Computed values

At the SevenNet-l3i5 (machine-learned potential) level, a neutral Fe vacancy (next to 8 Fe) in Fe7Co in Im-3m (32-atom cell, Fe-rich) shows a ΔE_f of 1.56 eV.

According to r²SCAN, neutral antisite Ba on the In sublattice in BaIn2SiGe in I4mm (25-atom cell, from the pure elements) (remark: doubtful: it includes the strain energy of another functional's geometry) has a ΔE_f of 0.24 eV.

According to LDA, a neutral Ga-on-Te antisite in Ga4TeSe2S in P3m1 (32-atom cell, from the pure elements) (remark: doubtful: it includes the strain energy of another functional's geometry) has a ΔE_f of 2.24 eV.

At the MACE-MPA-0 (machine-learned potential) level, a neutral O vacancy (3-fold site) in bridgmanite (magnesium metasilicate) in Pnma (40-atom cell, from the pure elements) shows a ΔE_f of 6.63 eV.

At the MACE-MPA-0 (machine-learned potential) level, a neutral Cs vacancy in cesium superoxide in I4/mmm (under -2% of biaxial strain in the (001) plane, 24-atom cell, Cs-rich) shows a ΔE_f of 2.50 eV.

According to PBEsol, a neutral native O interstitial in MgZn2O3 in P21 (24-atom cell, from the pure elements) has a ΔE_f of 1.49 eV.

At the PBEsol level, a neutral Ti vacancy (site 3 of 3) in NbTi3Si4 in Pmmm (32-atom cell, from the pure elements) (remark: doubtful: it includes the strain energy of another functional's geometry) shows a ΔE_f of 2.25 eV.

At the PBE level, a neutral Al vacancy in MgAl2O4 spinel in Fd-3m (28-atom cell, from the pure elements) shows a ΔE_f of 11.64 eV.